When S on N's site in wurtzite GaN (P63mc) (in the growth that favours it most) is calculated with r2SCAN with HSE06 band edges (remark: further charges may be stable), the formation energy with Fermi level at valence band top (charge +1) is -0.75 eV.
When antisite antimony on the cadmium sublattice (SbCd) in K3Cd2SbO6 (C2/m) (optimal growth conditions for forming the defect) is calculated with r2SCAN with HSE06 band edges (remark: further charges may be stable), the formation energy with Fermi level at valence band top (charge +1) is -0.92 eV.
When antisite barium on the silver sublattice (BaAg) in BaAgP3O9 (P2_12_12_1) (optimal growth conditions for forming the defect) is calculated with r2SCAN with HSE06 band edges, the formation energy with Fermi level at valence band top (charge +1) is -0.56 eV and the formation energy with Fermi level at valence band top (charge -1) is 6.27 eV.
We ran r2SCAN with HSE06 band edges on a manganese atom occupying a niobium lattice site (MnNb) in Sr4Nb2O9 (P6_3/m) (optimal growth conditions for forming the defect) and found that its formation energy with Fermi level at valence band top (charge 0) is 1.59 eV, its formation energy with Fermi level at valence band top (charge -1) is 3.42 eV and its formation energy with Fermi level at valence band top (charge -2) is 7.90 eV.